Simulation summary

According to TASK, H_i point defect near the interface of a-ZrO2 on a-Al2O3 (1.7 Å into the amorphous Al2O3 from interface 1, bonded to 1 O at charge +1, bonded to 1 Al at charge -1) (remark: one site in one model; shallow levels aren't counted) has an equilibrium trap charge state with EF at Ev of a-ZrO2 of 1 e and a stable charge state with the Fermi level at the conduction band minimum of a-ZrO2 of -1 e.